PtPdCo3 (Imm2) by PBEsol => density of electronic states g(E) within roughly 0.2 eV on either side of the Fermi level 0.956 states/eV per atom, spin polarization near EF -64.82 %, largest atomic spin magnetic moment 1.875 μ_B
ordered Ta0.5Nb0.5Pd3 (P-6m2), +2% (11-20) biaxial strain by r2SCAN+SOC => density of electronic states g(E) within roughly 0.2 eV on either side of the Fermi level 0.483 states/eV per atom